First-principles data

Li2ZnGeO4 (Pmn21) by r2SCANh → low-frequency dielectric constant 6.4
Rh₂Pt₇ (#162) by r2SCAN+rVV10 → shear elastic modulus 95 GPa, Young modulus 253 GPa